HSE gives BiYO4 (space group I41/amd, No. 141) a calculated bandgap energy of 2.68 eV.
r2SCAN+SOC predicts that AlGaAu2Ca (100) (space group P4/nmm, No. 129) (t_film = 8.6 Å) has a calculated bandgap energy of 0.00 eV.
r2SCAN+rVV10 predicts that a sheet of MnTeMoO6 (space group P21212) (2 layers) (remark: not the ground state) has a calculated bandgap energy of 1.50 eV.
r2SCAN+rVV10 gives BiIn2NiPd (11-20) (space group P3m1, No. 156) (t_film = 4.5 Å) a calculated bandgap energy of 0.00 eV.